Calculated properties

LaIn2O4I [P4/mmm] was studied in PBEsol, where its formation enthalpy equals -1.83 eV per atom.

Within HSE06, BiTeF [R-3m] is found to have a formation enthalpy of -1.12 eV per atom.

Within r²SCAN, CdPb3SeTe3 [R3m] is found to have a formation enthalpy of -0.52 eV per atom.

Sr2PdO4 [Cmmm] was studied in PBEsol, where its formation enthalpy equals -1.87 eV per atom.

Nb2Ti2CN3 [P2/m] was studied in SevenNet-0 (machine-learned potential), where its formation enthalpy equals -1.19 eV per atom.

Nb3AsP2 [Fdd2] was studied in PBEsol, where its formation enthalpy equals -0.98 eV per atom.

Zr2W3Al [R-3m] was studied in r²SCAN, where its formation enthalpy equals -0.18 eV per atom.

ordered Cs0.5Rb0.25K0.25I [Cmmm] was studied in PBEsol, where its formation enthalpy equals -1.66 eV per atom.

ordered In0.5Ga2.5BSb4 [R3m] was studied in PBEsol, where its formation enthalpy equals 0.15 eV per atom.

Within GAM, Cd2HgZn2Se5 [R3m] is found to have a formation enthalpy of -0.42 eV per atom.

Within PBEsol, CaAg2Ga4 [I4/mmm] is found to have a formation enthalpy of -0.18 eV per atom.

Within rSCAN, Zr2P2S [I4/mmm] is found to have a formation enthalpy of -1.12 eV per atom.